r²SCAN run on HfZrO4 (space group Pc), S on O's site, polar orthorhombic phase, Hf and Zr in alternate (001) planes, charge 0, on the O site with 2 Hf at 2.04 to 2.14 Å and 1 Zr at 2.17 Å (remark: such values missed their lab check, which had only other elements) finished: Zr 3d initial-state CLS (binding-energy scale, perfect-crystal reference) of one atom at a distance of 2.5 Å from the defect centre = -0.23 eV, Zr 3d initial-state CLS (binding-energy scale, perfect-crystal reference) of one atom at a distance of 3.0 Å from the defect centre = 0.15 eV
r²SCAN run on m-ZrO2, Cl_O–C_O pair, net charge -1, at one O lattice position having 4 Zr atoms 2.15 to 2.27 Å away and another having 3 Zr atoms 2.05 to 2.16 Å away (remark: such values missed their lab check, which had only other elements) finished: Zr 3d initial-state CLS (binding-energy scale, perfect-crystal reference) of one atom at a distance of 1.8 Å from the defect centre = -0.81 eV, Zr 3d initial-state CLS (binding-energy scale, perfect-crystal reference) of one atom at a distance of 1.9 Å from the defect centre = -0.73 eV, initial-state Zr 3d core-level binding-energy shift relative to the perfect crystal, averaged over 2 atoms 3.1 Å from the defect center = -0.71 eV, Zr 3d initial-state CLS (binding-energy scale, perfect-crystal reference) of one atom at a distance of 3.4 Å from the defect centre = -0.11 eV, Zr 3d initial-state CLS (binding-energy scale, perfect-crystal reference) of one atom at a distance of 5.6 Å from the defect centre = -0.30 eV